Simulation summary

low-density a-InGaZnO₄ (ρ = 5.24 g/cm³), In atom (bonded to 5 O at 2.05 to 2.23 Å), defect-free quenched configuration #8 by LAK on r2SCAN geometries (remark: such values missed their lab check, which had only other elements; a learned potential made the glass) -> quadrupole coupling C_Q of ¹¹⁵In 240 MHz